Simulation summary

Within HSE06 on r2SCAN geometries, a Ga atom (bonded to 4 O at 1.83 to 1.85 Å) in amorphous oxide of Ga and Zn in the atomic ratio 5:1 (defect-free, quenched sample 8) (remark: such values missed their lab check; a learned potential made the glass) is found to have a ⁷¹Ga quadrupolar coupling constant C_Q of -19.2 MHz.
Within HSE06 on r2SCAN geometries, a Ga atom (bonded to 5 O at 1.84 to 1.92 Å) in amorphous oxide of In and Ga in the atomic ratio 1:5 (defect-free, quenched sample 7) (remark: such values missed their lab check; a learned potential made the glass) is found to have a ⁷¹Ga quadrupolar coupling constant C_Q of 17.3 MHz.
Within r²SCAN, a Ga atom (bonded to 4 O at 1.84 to 1.89 Å) in amorphous Ga2O3 (defect-free, quenched sample 8) (remark: such values missed their lab check; a learned potential made the glass) is found to have a ⁷¹Ga quadrupolar coupling constant C_Q of 9.8 MHz and an electric field gradient asymmetry parameter of 0.25.
Within r²SCAN, a Ga atom (bonded to 4 O at 1.81 to 1.89 Å) in amorphous oxide of Ga and Zn in the atomic ratio 1:1 (defect-free, quenched sample 4) (remark: such values missed their lab check; a learned potential made the glass) is found to have a ⁷¹Ga quadrupolar coupling constant C_Q of 16.7 MHz and an electric field gradient asymmetry parameter of 0.69.
A Ga atom (bonded to 4 O and 1 H; to 5 O without the defect; 1.76 Å from the defect) at interstitial H (charge -1; as H on metal; nearest metals Ga at 1.7 Å, Ga at 1.8 Å, Zn at 2.7 Å, Zn at 3.0 Å and Ga at 3.1 Å) in amorphous oxide of Ga and Zn in the atomic ratio 2:1 was studied in HSE06 on r2SCAN geometries (remark: such values missed their lab check; a learned potential made the glass; usually not the lowest form at this charge), where its ⁷¹Ga quadrupolar coupling constant C_Q equals 6.3 MHz.
Within HSE06 on r2SCAN geometries, a Ga atom (bonded to 5 O at 1.84 to 2.14 Å) in In-Ga-Zn oxide (amorphous, 1:2:1 metal atomic ratio) (defect-free, quenched sample 7) (remark: such values missed their lab check; a learned potential made the glass) is found to have a ⁷¹Ga quadrupolar coupling constant C_Q of 15.3 MHz.
Within LAK on r2SCAN geometries, a Ga atom (bonded to 5 O; 2.85 Å from the defect) at an O vacancy holding two H (charge +2; as one H on metal and a hydroxyl; the missing O was bonded to 3 Ga; nearest metals Ga at 1.8 Å, Ga at 2.3 Å, Ga at 2.7 Å, Ga at 3.0 Å and Ga at 3.0 Å) in amorphous oxide of In and Ga in the atomic ratio 1:2 (remark: such values missed their lab check; a learned potential made the glass) is found to have a ⁷¹Ga quadrupolar coupling constant C_Q of -10.7 MHz.
A Ga atom (bonded to 4 O; 2.46 Å from the defect) at interstitial H (charge -1; as H on metal; nearest metals In at 1.8 Å, Ga at 2.5 Å, Zn at 2.7 Å, In at 3.0 Å and Ga at 3.1 Å) in In-Ga-Zn oxide (amorphous, 3:2:1 metal atomic ratio) was studied in HSE06 on r2SCAN geometries (remark: such values missed their lab check; a learned potential made the glass; usually not the lowest form at this charge), where its ⁷¹Ga quadrupolar coupling constant C_Q equals 10.9 MHz.
Within LAK on r2SCAN geometries, a Ga atom (bonded to 4 O; 3.71 Å from the defect) at an O vacancy (charge 0; the missing O was bonded to 2 In and 2 Zn; nearest metals Zn at 1.4 Å, In at 1.8 Å, Zn at 2.3 Å, In at 3.1 Å and Zn at 3.2 Å) in amorphous In-Ga-Zn oxide (In:Ga:Zn = 1:3:2) (remark: such values missed their lab check; a learned potential made the glass) is found to have a ⁷¹Ga quadrupolar coupling constant C_Q of 5.9 MHz.
Within HSE06 on r2SCAN geometries, a Ga atom (bonded to 4 O at 1.82 to 1.93 Å) in In-Ga-Zn oxide (amorphous, 1:4:1 metal atomic ratio) (defect-free, quenched sample 7) (remark: such values missed their lab check; a learned potential made the glass) is found to have a ⁷¹Ga quadrupolar coupling constant C_Q of 23.1 MHz.
Within r²SCAN, a Ga atom (bonded to 5 O at 1.84 to 2.29 Å) (the higher in coupling of 2 such) in In-Ga-Zn oxide (amorphous, 2:3:1 metal atomic ratio) (defect-free, quenched sample 7) (remark: such values missed their lab check; a learned potential made the glass) is found to have a ⁷¹Ga quadrupolar coupling constant C_Q of 18.3 MHz and an electric field gradient asymmetry parameter of 0.60.
A Ga atom (with a share of the trapped electrons; neighbours O at 1.88, 1.89 and 1.92 Å; nearest metal Ga at 2.60 Å; 1.68 Å from the defect) at an O vacancy with one H 3.7 Å away (charge -1; as H on metal; the missing O was bonded to 1 In, 1 Ga and 2 Zn; the metals nearest to the vacant site are Ga at 1.2 Å, Ga at 1.7 Å, Ga at 2.8 Å, Zn at 3.0 Å and In at 3.3 Å) in amorphous phase of InGaZnO4 (3 K/ps quench) was studied in HSE06 on r2SCAN geometries (remark: such values missed their lab check; a learned potential made the glass; it may ionize in a larger cell; metals trap two of the electrons, and in HSE06 such forms are almost never as stable as charge +1), where its ⁷¹Ga quadrupolar coupling constant C_Q equals -20.9 MHz and its electric field gradient asymmetry parameter equals 0.51.